Calculated properties

## Ti₃NbSi₈ (space group Cm, monoclinic)
MACE-MPA-0 (machine-learned potential) results
bulk modulus: 153 GPa

## YSbO₂S (space group P3m1, trigonal)
MACE-MPA-0+D3(BJ) (machine-learned potential) results
bulk modulus: 108 GPa

## Ba₂SH₂ (space group P3̄m1, trigonal)
SevenNet-0 (machine-learned potential) results
bulk modulus: 28 GPa

## Ca₃MgPAsI₂ (space group Pm, monoclinic)
DFT (PBEsol) results
bulk modulus: 33 GPa

## VPd (space group P4/mmm, tetragonal)
HISS+SOC results
bulk modulus: 197 GPa

## SrCaPd₂Au₈ (space group Imm2, orthorhombic)
PET-OMat-S (machine-learned potential) results
bulk modulus: 98 GPa

## NiCuS2 (space group P-4m2)
rVV10 results
bulk modulus: 36 GPa

## InGa5P3As3 (space group P3m1)
PET-MAD-S 1.6 (machine-learned potential) results
bulk modulus: 68 GPa

## MgGa₂SiN₄ (space group I4̄2m, tetragonal)
r2SCAN meta-GGA results
bulk modulus: 195 GPa

## HfTiSi (space group P4/nmm, tetragonal)
PET-OMat-S (machine-learned potential) results
bulk modulus: 133 GPa

## CuAsTe (space group Pmn2₁, orthorhombic)
SevenNet-0 (machine-learned potential) results
bulk modulus: 76 GPa

## vacancy-ordered double perovskite Cs₂ZrBr₆ (space group Fm3̄m, cubic)
PET-OMat-S (machine-learned potential) results
bulk modulus: 8 GPa

## Zr₂TiS₃H₃Cl₃ (space group Cm, monoclinic)
rVV10 results
bulk modulus: 47 GPa

## AlSbSe₃ (space group C2/m, monoclinic)
rVV10 results
bulk modulus: 23 GPa

## SrSiP2 (space group I-42d)
HISS results
bulk modulus: 63 GPa

## LaPd₂As₂ (space group Fmmm, orthorhombic)
DFT (PBEsol) results
bulk modulus: 119 GPa